{"formula": "Si-terminated (112) slab of tetragonal MoSi2 with Ti substituted at one Si site 0.5 Å below the surface", "case": "Ti relaxes off the site", "xc": "rev-vdW-DF2", "height of Ti above the clean surface's top atoms [Å]": 0.29, "displacement of Ti from the lattice site [Å]": 1.32, "distance from Ti to the nearest Si [Å]": 2.46, "distance from Ti to the nearest Mo [Å]": 2.70, "Bader charge of Ti [e]": 1.07, "largest displacement of a host atom [Å]": 1.08}
{"formula": "Ti in place of one Si atom 6.1 Å below the Si-terminated CoSi2(111) surface", "xc": "rev-vdW-DF2", "height of Ti above the clean surface's top atoms [Å]": -6.08, "displacement of Ti from the lattice site [Å]": 0.01, "distance from Ti to the nearest Co [Å]": 2.35, "distance from Ti to the nearest Si [Å]": 2.70, "Bader charge of Ti [e]": 1.24, "largest displacement of a host atom [Å]": 0.13}
{"formula": "(110) face of tungsten with one titanium atom incorporated substitutionally in its first atomic layer", "xc": "rev-vdW-DF2", "height of Ti above the clean surface's top atoms [Å]": 0.11, "displacement of Ti from the lattice site [Å]": 0.11, "distance from Ti to the nearest W [Å]": 2.78, "Bader charge of Ti [e]": 1.01, "largest displacement of a host atom [Å]": 0.04}
{"formula": "single Ti_Al defect in the first atomic layer of RuAl(110) (Al/Ru termination)", "xc": "rev-vdW-DF2", "height of Ti above the clean surface's top atoms [Å]": -0.04, "displacement of Ti from the lattice site [Å]": 0.04, "distance from Ti to the nearest Ru [Å]": 2.54, "distance from Ti to the nearest Al [Å]": 2.97, "Bader charge of Ti [e]": 1.18, "largest displacement of a host atom [Å]": 0.05}
{"formula": "titanium incorporated at one Si lattice site 0.4 Å beneath the TaSi2(10-12) surface (Si-terminated)", "xc": "rev-vdW-DF2", "height of Ti above the clean surface's top atoms [Å]": -0.10, "displacement of Ti from the lattice site [Å]": 0.30, "distance from Ti to the nearest Si [Å]": 2.60, "distance from Ti to the nearest Ta [Å]": 2.75, "Bader charge of Ti [e]": 0.85, "largest displacement of a host atom [Å]": 0.29}
{"formula": "one titanium atom incorporated on the silicon sublattice of ScSi at 2.1 Å below the scandium-terminated (010) face", "case": "axes c < a < b, Ti relaxes off the site", "xc": "rev-vdW-DF2", "remark": "a host atom moved far off its site", "height of Ti above the clean surface's top atoms [Å]": -1.36, "displacement of Ti from the lattice site [Å]": 1.04, "distance from Ti to the nearest Si [Å]": 2.51, "distance from Ti to the nearest Sc [Å]": 2.76, "Bader charge of Ti [e]": 0.01, "largest displacement of a host atom [Å]": 1.42}
{"formula": "Ti_Si in PtSi(011) (Si-terminated, top-plane site)", "case": "axes b < a < c", "xc": "rev-vdW-DF2", "remark": "magnetic, but relaxed without spin", "height of Ti above the clean surface's top atoms [Å]": 0.14, "displacement of Ti from the lattice site [Å]": 0.18, "distance from Ti to the nearest Pt [Å]": 2.56, "distance from Ti to the nearest Si [Å]": 2.79, "Bader charge of Ti [e]": 1.30, "largest displacement of a host atom [Å]": 0.06}
{"formula": "Ti in place of one Rh atom 5.2 Å below the Rh(110) surface", "xc": "rev-vdW-DF2", "height of Ti above the clean surface's top atoms [Å]": -5.26, "displacement of Ti from the lattice site [Å]": 0.03, "distance from Ti to the nearest Rh [Å]": 2.65, "Bader charge of Ti [e]": 1.39, "largest displacement of a host atom [Å]": 0.04}
{"formula": "Co/Si-terminated CoSi(100) with one Co atom 0.9 Å below the surface replaced by Ti", "xc": "rev-vdW-DF2", "height of Ti above the clean surface's top atoms [Å]": -0.46, "displacement of Ti from the lattice site [Å]": 0.46, "distance from Ti to the nearest Si [Å]": 2.49, "distance from Ti to the nearest Co [Å]": 2.64, "Bader charge of Ti [e]": 1.19, "largest displacement of a host atom [Å]": 0.52}